With r²SCAN+rVV10, we obtain for a holmium(0001) [P63/mmc]/aluminum nitride (0001)B [P63mc] stack, coincidence cell 2 a shortest nearest-neighbour distance across the interface of 2.26 Å. With DFT (r2SCAN), we obtain for Fe5Co4Al (P4/mmm) an atomic volume of 11 Å³/atom. Calculations on strontium titanate (110) [Pm-3m] with a trivanadium silicide (110) [Pm-3n] overlayer with r²SCAN+rVV10 with HSE06 band edges (remark: this method failed a lab check: a barrier's change between two metals on one substrate) yield a Schottky barrier to the conduction band of 0.0819 eV and a Schottky barrier to the valence band of 3.25 eV. Calculations on a gold(100) [Fm-3m]/MgAu(100) [Pm-3m] stack with r²SCAN+rVV10 yield a work of separation of 2.59 J m⁻², a shortest nearest-neighbour distance across the interface of 2.61 Å and a contact potential difference of 1.73 eV.